## Zr$_{3}$NbC$_{4}$ (space group R$\bar{3}$m)
r2SCAN results
bulk modulus K: 250 GPa